Simulation summary

crystal  case  method  remark  transition level above valence band of In0.5Ga0.5As (+2/0) [eV]  transition level above valence band of In0.5Ga0.5As (+1/0) [eV]
As vacancy with added H near the interface of Al2O3 on cation-terminated In0.5Ga0.5As(001)  interface 1 (cation-terminated upper (001) face of In0.5Ga0.5As under Al2O3), 4.9 Å into In0.5Ga0.5As  TASK  one site in one model; one charge is only metastable; the same calculation in HSE06 missed its lab check  -0.01  -0.27